Computed values

Calculations on CoTi$_{3}$Zr$_{3}$Se$_{2}$ [P$\bar{6}$2m] with r²SCAN yield a cell parameter a of 7.154 Å, a c of 3.509 Å, a volumetric mass density of 6.771 g/cm3, an average nearest-neighbor distance ⟨d$_{NN}$⟩ of 2.631 Å and an average distance d$_{avg}$ from Se to the 9 nearest atoms of 2.785 Å.